We ran PBEsol+D3(BJ) on SrNa2SeS (C2/m) (remark: doubtful: it includes the strain energy of another functional's geometry) and found that its energy relative to the composition-weighted average of SrNa2S2 and SrNa2Se2 in their P-3m1 forms is 6.255 meV atom⁻¹.